Computed values

We ran rev-vdW-DF2 on an atomically thin sheet of HfSeH2 (#166) (1L) and found that its electron affinity (EA) is 4.7 eV.

We ran LDA on Sc2ZrO (10-10) (#194) (10.9 Å slab) (remark: doubtful: it includes the strain energy of another functional's geometry) and found that its surface energy γ is 1.8 J/m².

When a Si substitutional on As in In4NP2As (#6) (1-in-4 replacement) is calculated with r2SCAN, the a-axis length is 6.993 Å, the cell parameter along the b axis is 4.027 Å, the unit-cell parameter c is 7.073 Å, the doped-site bond distance d_avg, averaged over the 4 nearest neighbours is 2.549 Å and the ΔV/V (per-atom volumes) is -0.261 %.

We ran PBEsol on Ti2Ag3 (100) (#129) (8.3 Å slab) (remark: doubtful) and found that its N(E) within ~0.2 eV of E_F is 0.992 states/eV per atom, its spin polarization near the Fermi level is 6.88 % and its largest on-site spin moment is 1.218 μ_B.

We ran r2SCAN on Zr2Ge (P-62m) and found that its atomic volume is 20 Å3/atom.

When a neutral Ti vacancy defect in Ti6CN (#163) (48-atom simulation cell, with respect to the elemental phases) is calculated with PBEsol, the defect formation energy is 3.9 eV.

We ran r2SCAN on BaSr3Zn3F14 (#157) and found that its crystal density is 4.894 g/cm^3, its average nearest-neighbour interatomic distance is 2.158 Å, its a-axis length is 6.825 Å, its unit-cell parameter c is 7.254 Å, its avg. distance from Sr to its 9 NNs is 2.600 Å and its avg. distance from Ba to its 9 NNs is 2.656 Å.

We ran GW (G0W0@r2SCAN) on Ti substituting for In in InAl4P2As3 (I-4m2) (1 in 5) and found that its calculated energy gap between occupied and unoccupied states is 0.741 eV.

When Ti2Pt (I4/mmm) is calculated with r2SCAN, the a-axis length is 3.145 Å and the unit-cell parameter c is 9.619 Å.

When AgSnSiP3 (#1) is calculated with HSE06, the atomic volume is 22 Å3/atom.

When ScSnO2 (11-20) (#166) (8.0 Å slab) is calculated with MS1, the N(E) within ~0.2 eV of E_F is 0.063 states/eV per atom.

When Ba4Ni4SiGe7 (#8) is calculated with N12 (remark: doubtful: it includes the strain energy of another functional's geometry), the ΔE_mix vs. Cmcm BaNiGe2 and Cmcm BaNiSi2 is 7.767 meV per atom.